compound	case	theory	remark	C_Q (e²qQ/h) of ¹⁷O [MHz]
low-density non-crystalline InGaZnO4 (mass density 5.53 g/cm³)	O atom (bonded to 1 In, 1 Ga and 1 Zn at 1.82 to 2.10 Å), melt-quench model no. 6, without defects	LAK on r2SCAN geometries	such values missed their lab check; a learned potential made the glass	4.80